Compound & Case & Method & Remark & Result \\
\hline
O vacancy in the vicinity of the a-InGaZnO4/a-SiO2 interface (model no. 2) & 2.1 Å into the amorphous InGaZnO4 from interface 2 & HSE06 & one site in one model; one charge is only metastable; a lower structure may be missing; this method missed its lab check & transition level above valence band of amorphous InGaZnO4 (+2/+1) 4.22 eV \\
missing O atom near the interface of amorphous Al2O3 with amorphous InGaZnO4 & 5.1 Å into the amorphous Al2O3 from interface 1, at a site bonded to 4 Al & TASK & one site in one model; one charge is only metastable; a nearby site is lower; a lower state of another sort isn't counted; a lower structure may be missing; the same calculation in HSE06 missed its lab check & transition level above valence band of amorphous InGaZnO4 (+2/+1) 2.96 eV; transition level above valence band of amorphous InGaZnO4 (+2/0) 2.86 eV \\